First-principles data

bare TiN(100) substrate compared with an amorphous Si3N4 substrate exposing 4.3 NH2 and 4.3 NH sites per nm², initial uptake of (2,4-dimethylpentadienyl)(ethylcyclopentadienyl)ruthenium after the inhibitor ethanol (100 Pa; a full layer wherever it stays), precursor gas at 10 Pa; transition-state theory on optB88-vdW//r2SCAN+rVV10 (no better than guessing on published processes) (remark: r2SCAN+rVV10 missed its lab check on sticking probabilities; first steps on ideal surfaces, not a film's selectivity; one patch of a glass that a learned potential made; the slab has a lower form; this approach missed its lab check on selectivity; uptake on Si3N4 is rough; uptake on TiN(100) is rough); orders of magnitude in uptake-rate ratio, TiN(100) over Si3N4, at 250 °C -48.6; orders of magnitude in uptake-rate ratio, TiN(100) over Si3N4, at 350 °C -41.8